DFT results

orthorhombic CoGe2Ni2PdSi2 (Pmm2), (2,2) superlattice by PBEsol → formation energy per atom -0.40 eV/atom
LaScNb2O8 (I-4) by SevenNet-l3i5 (machine-learned potential) → formation energy per atom -2.99 eV/atom
trigonal As2In3Sb (P3m1) by PBE (remark: doubtful: it includes the strain energy of another functional's geometry) → formation energy per atom -0.17 eV/atom
orthorhombic ordered TaAs0.5P0.5 (Imm2) by PBE → formation energy per atom -0.73 eV/atom
orthorhombic InO2Se2TlY2 (Pmm2), (2,2) superlattice by PBE → formation energy per atom -1.64 eV/atom
PdPtAu2 (P-6m2), 1 + 1 superlattice by PBEsol → formation energy per atom 0.01 eV/atom
AlGaB2P4 (P3m1), 1 + 1 superlattice by PET-OMAD-S (machine-learned potential) → formation energy per atom -0.19 eV/atom
hexagonal OSZr2 (P-6m2) by optB88-vdW → formation energy per atom -2.15 eV/atom
trigonal GaIn2N3 (P3m1) by PBE (remark: doubtful: it includes the strain energy of another functional's geometry) → formation energy per atom 0.01 eV/atom
cubic Br3CsSn by PET-MAD-S 1.6 (machine-learned potential) → formation energy per atom -1.48 eV/atom
tetragonal Au2KNaO2Rb4 (P4/mmm), (1,1) superlattice by SevenNet-l3i5 (machine-learned potential) → formation energy per atom -0.74 eV/atom
tetragonal BaNbO6SrTi (P4/mmm), (2,2) superlattice by SevenNet-0 (machine-learned potential) → formation energy per atom -2.98 eV/atom